Crystal  Symmetry  System  Theory  Remark  Effective mass of electrons [m0]
EuFCl  P4/nmm  -1% uniaxial strain parallel to [001]  PBEsol  -  0.97
C$_{4}$H$_{8}$N$_{12}$S$_{6}$  P2$_{1}$/c  -  HSE06+D3(BJ)  -  2.41
KMgBiCl$_{6}$ (potassium magnesium bismuth chloride)  P312  P = 3 GPa  TASK  -  2.07
Li2HgGeS2Se2  Fmm2  -  r2SCAN  -  0.19
ScSiGeTaO$_{8}$  I$\bar{4}$m2  (001) biaxial strain, ε = +2.4%  r2SCAN  doubtful  2.44
Mg$_{2}$ZnO$_{3}$ (magnesium zinc oxide)  P2$_{1}$/m  -  LAK  -  0.35
RbNbCl$_{6}$ (rubidium niobium chloride)  C2/m  fixed RbVCl$_{6}$ cell  PBEsol  -  1.34
Cd$_{3}$BiCl$_{3}$ (cadmium bismuth chloride)  Pm  -  PBEsol  doubtful: the cells may differ in a second way, such as a distortion that only some of them made, so their differences needn't come from the stated change  0.29
ordered Ga$_{0.5}$Al$_{0.5}$Se  P$\bar{6}$m2  -  LDA  -  0.56
Pb2AgCuS2F2  P-4m2  -  LAK  -  0.68
TiSHCl  R3m  -  LDA  -  1.52
ordered Sn$_{0.2}$Ge$_{0.8}$Se$_{0.6}$Te$_{0.4}$  I4mm  +2% biaxial (110) strain at constant perpendicular cell length  r2SCAN  -  0.17
SrHfSb$_{2}$O$_{8}$  P$\bar{3}$m1  -  MGGAC  -  0.44
SrPbSe$_{2}$ (strontium lead selenide)  P4/mmm  -  PBEsol  -  0.13
CsRbSn$_{2}$O$_{3}$ (cesium rubidium tin oxide)  R$\bar{3}$m  +1.2% [1$\bar{1}$00]/[0001] shear strain  HSE06  -  0.34
dicalcium pyrophosphate  C2/m  -  r2SCAN+D3(BJ)-ATM  -  0.53
PbSnS$_{2}$ (lead tin sulfide)  Amm2  (001) biaxial strain, ε = -1%  LDA  doubtful: the gap is so narrow that the bands may be inverted  0.20
InB4N5  Imm2  -  mTASK  -  0.47
rhombohedral ScCuO$_{2}$  -  +4.5% biaxial (0001) strain at constant perpendicular cell length  PBEsol  -  0.76
ordered Sn$_{0.5}$Ge$_{0.5}$O$_{2}$  P2$_{1}$/c  -  PBEsol  -  0.19
scheelite lutetium orthoniobate  -  -  r2SCAN  doubtful  2.32
SrAg$_{2}$Se$_{2}$ (strontium silver selenide)  C2/c  -  HSE06  -  0.21
ordered Sn$_{0.5}$Ge$_{0.5}$SSe  Cm  (100) biaxial strain, ε = +1%  r2SCAN+D3(BJ)  doubtful  0.36
Rb$_{3}$TaSe$_{4}$ (rubidium tantalum selenide)  I$\bar{4}$3m  -  r2SCAN  -  0.93